Crystal & Case & Method & Remark & Result \\
\hline
the reaction Hf(NH2)F3* → Hf(NH2)F2* + F* on Hf/N-terminated HfN(100) & - & RPBE//rev-vdW-DF2 & - & energy barrier for the surface reaction from the adsorbed initial state 1.03 eV \\
the reaction SiH2Cl2* → SiH2Cl* + Cl* on Si-terminated Mo3Si(110) precovered with 5.9 I per nm² & 1.35 nm² cell & r²SCAN+rVV10//rev-vdW-DF2 & the same calculation in rev-vdW-DF2 missed its lab check on clean surfaces' barriers; an adsorbed state may be short-lived; the saddle has no imaginary mode on a rigid slab; the layer rearranges into a higher form than its reference, and a lower one may exist; DFT didn't follow the whole path & energy barrier for the surface reaction from the adsorbed initial state 2.01 eV \\
elementary step CH3CH2OH* ⟶ CH3CH2O* + H* on a Ru(0001) surface precovered with hexafluoroacetylacetonate at 1.3 nm⁻² & 1.59 nm² cell, hfac: hexafluoroacetylacetonate & RPBE//rev-vdW-DF2 & the barrier may be too high, as the path starts above the reactants' lowest state & energy barrier for the surface reaction from the adsorbed initial state 1.28 eV; E_a,rev (from separately adsorbed products) 1.68 eV \\
step Ir(acac)* → Ir(CH3C(O)CHC(CH2)O)* + H* on an Ir(100) slab & acac: acetylacetonate & rev-vdW-DF2 & this method missed its lab check & energy barrier for the surface reaction from the adsorbed initial state 0.59 eV \\
Al(N(CH3)2)(Cp)* → Al(N(CH3)2)* + (Cp)* at the Al-terminated NiAl(100) surface & - & RPBE//rev-vdW-DF2 & an adsorbate's ring lies on the surface, and has nearly left its metal; the saddle is mainly another motion than the bond's breaking & energy barrier for the surface reaction from the adsorbed initial state 0.83 eV \\
the reaction Al(CH3)ClI* → Al(CH3)I* + Cl* on Al/Cu-terminated θ-CuAl2(101) & - & r²SCAN+rVV10//rev-vdW-DF2 & the same calculation in rev-vdW-DF2 missed its lab check & energy barrier for the surface reaction from the adsorbed initial state 0.07 eV; apparent activation energy relative to the gas-phase reactant -1.75 eV \\
on-surface decomposition of Al(N(CH3)2)2Cl* to Al(N(CH3)2)2* and Cl* on D0₂₃ ZrAl3(110) with Al termination & - & RPBE//rev-vdW-DF2 & - & energy barrier for the surface reaction from the adsorbed initial state 0.24 eV; apparent activation energy relative to the gas-phase reactant -1.27 eV \\
the reaction CH3NNH* → CH3NN* + H* on Pt(111) & - & RPBE//rev-vdW-DF2 & - & energy barrier for the surface reaction from the adsorbed initial state 0.72 eV; apparent activation energy relative to the gas-phase reactant 0.10 eV \\
CCHCHC* → 2 CHC* on Al/Ru-terminated RuAl(110) & - & RPBE//rev-vdW-DF2 & - & energy barrier for the surface reaction from the adsorbed initial state 1.21 eV \\
cyclo[C(CCH3)CHCHCHCH]_ads → cyclo[C(CCH2)CHCHCHCH]_ads + H_ads at the Co/Si-terminated CoSi2(110) surface & - & rev-vdW-DF2 & this method missed its lab check; the surface itself rearranges & energy barrier for the surface reaction from the adsorbed initial state 0.85 eV \\
the reaction Si(CH3)3(N(C(CH3)(NCH(CH3)2))(CH(CH3)2))* → Si(CH3)2(N(C(CH3)(NCH(CH3)2))(CH(CH3)2))* + CH3* on Co(0001) & - & rev-vdW-DF2 & this method missed its lab check & energy barrier for the surface reaction from the adsorbed initial state 1.24 eV; apparent activation energy relative to the gas-phase reactant 0.29 eV \\
the reaction Rh(CH2CHCH2)(CH2CHCH)* → Rh(CH2CHCH2)* + CH2CHCH* on Al/Rh-terminated RhAl(110) precovered with 3.0 I per nm² & 1.01 nm² cell & r²SCAN+rVV10//rev-vdW-DF2 & the same calculation in rev-vdW-DF2 missed its lab check on clean surfaces' barriers; the barrier may be too high, as the path starts above the reactants' lowest state; the saddle has no imaginary mode on a rigid slab; the barrier may be too low, as DFT didn't follow the whole path & energy barrier for the surface reaction from the adsorbed initial state 1.60 eV; E_a,rev (from separately adsorbed products) 1.46 eV \\
decomposition of surface-bound N2O to surface-bound N2 and O on Mo(110) already carrying 10.7 O adatoms per nm² & 1.12 nm² cell & optB88-vdW//rev-vdW-DF2 & the same calculation in rev-vdW-DF2 missed its lab check on clean surfaces' barriers; the layer rearranges into a higher form than its reference, and a lower one may exist; an adsorbed state may be short-lived; it may split as it lands; the layer has a lower arrangement that the search missed & energy barrier for the surface reaction from the adsorbed initial state 0.09 eV \\
elementary step cyclo[CH(SiCl)CHCHCHCH]* → (Cp)* + SiCl* on Sc/Si-terminated (010) ScSi in the c < a < b axis convention & - & RPBE//rev-vdW-DF2 & the path may rise further; only an estimate, as no saddle converged & energy barrier for the surface reaction from the adsorbed initial state 0.58 eV \\
the reaction AlH(CH3)Cl* → AlHCl* + CH3* on Al/Cu-terminated η2-CuAl(001) (axes b < c < a) & - & r²SCAN+rVV10//rev-vdW-DF2 & the same calculation in rev-vdW-DF2 missed its lab check & energy barrier for the surface reaction from the adsorbed initial state 0.93 eV; apparent activation energy relative to the gas-phase reactant -1.35 eV \\
SiH3Cl(ads) → SiH3(ads) + Cl(ads) on tetragonal WSi2(112) (Si termination, Si precoverage 14.5 nm⁻²) & 1.24 nm² cell & optB88-vdW//rev-vdW-DF2 & the same calculation in rev-vdW-DF2 missed its lab check on clean surfaces' barriers; the surface itself rearranges; the layer rearranges into a lower form than its reference; an adsorbed state may be short-lived; the search may have missed a lower arrangement of the layer & energy barrier for the surface reaction from the adsorbed initial state 0.59 eV \\
elementary step BH3* ⟶ BH2* + H* on a Rh(111) surface precovered with hexafluoroacetylacetonate at 1.3 nm⁻² & 1.57 nm² cell, hfac: hexafluoroacetylacetonate & rev-vdW-DF2 & this method missed its lab check on clean surfaces' barriers & energy barrier for the surface reaction from the adsorbed initial state 0.13 eV; E_a,rev (from separately adsorbed products) 0.19 eV \\
step Mo(CO)* → Mo* + CO* on the mixed Mo–N-terminated β-Mo2N(001) face & - & rev-vdW-DF2 & this method missed its lab check; an earlier saddle may be higher & energy barrier for the surface reaction from the adsorbed initial state 0.26 eV \\
reaction Al(N(CH3)2)2(dmap)* → Al(N(CH3)2)(dmap)* + N(CH3)2* on Al-terminated Ni2Al3(10-11) & dmap: 1-dimethylamino-2-propoxide & RPBE//rev-vdW-DF2 & the barrier may be far too high, as the path may not begin at the reactant's lowest pose & energy barrier for the surface reaction from the adsorbed initial state 1.21 eV; apparent activation energy relative to the gas-phase reactant 0.13 eV \\
ring opening of adsorbed cyclo[C(CH3)(NCH3)N(CH3)Si] to SiN(C(CH3)(NCH3))(CH3)* on Ni(111) & - & optB88-vdW//rev-vdW-DF2 & the same calculation in rev-vdW-DF2 missed its lab check; a bond is so stretched that an adsorbate may be little more than its pieces; the saddle has no imaginary mode on a rigid slab & energy barrier for the surface reaction from the adsorbed initial state 0.01 eV \\
the reaction CHOH* → HCO* + H* on Si/Ti-terminated C54-TiSi2(131) (axes a < b < c) & - & r²SCAN+rVV10//rev-vdW-DF2 & the same calculation in rev-vdW-DF2 missed its lab check & energy barrier for the surface reaction from the adsorbed initial state 0.60 eV \\
iodine loss from adsorbed MoO2I2 (MoO2I2* → MoO2I* + I*) on the Mo/Si-terminated (110) slab of tetragonal MoSi2 & - & r²SCAN+rVV10//rev-vdW-DF2 & the same calculation in rev-vdW-DF2 missed its lab check; it probably has a faster way to split & energy barrier for the surface reaction from the adsorbed initial state 0.20 eV; apparent activation energy relative to the gas-phase reactant -4.41 eV \\
the reaction Ni(CH2CHCH)(Cp)* → Ni(Cp)* + CH2CHCH* on Ni/Si-terminated NiSi(010) (axes b < a < c) & - & optB88-vdW//rev-vdW-DF2 & the same calculation in rev-vdW-DF2 missed its lab check; an adsorbate's ring lies on the surface, and has nearly left its metal & energy barrier for the surface reaction from the adsorbed initial state 0.59 eV \\
reaction SiCl4* → SiCl3* + Cl* on Si-terminated MnP-type RhSi(011) (axes b < a < c) precovered with 10.1 F per nm² & 1.58 nm² cell & RPBE//rev-vdW-DF2 & the surface itself rearranges; the layer rearranges into a lower form than its reference; the layer has a lower arrangement that the search missed; the saddle has no imaginary mode on a rigid slab; counts from the reactant's rearranged layer; the top may be too high, as its layer is in a higher form than the reactant's; may include a further rebuilding of the surface; the saddle is mainly another motion than the bond's breaking; the reactant is unbound in this method, so this means little & energy barrier for the surface reaction from the adsorbed initial state 2.54 eV \\